We ran PBEsol+D3 on ordered Ba₀.₅Sr₀.₅Te₂O₆ in Amm2 (remark: doubtful: it includes the strain energy of another functional's geometry) and found that its alloy formation enthalpy from the Cmcm parent compounds BaTe₂O₆ and SrTe₂O₆ is 1.672 meV atom⁻¹.